r2SCAN meta-GGA gives magnesium scandium tantalum oxide (Mg₂ScTaO₆) (R3) ((0001) biaxial strain, ε = -0.75%) a static permittivity of 17.3. r2SCAN+D3(BJ)-ATM predicts that AgAlS2 (P63/mmc) has a static permittivity of 9.4.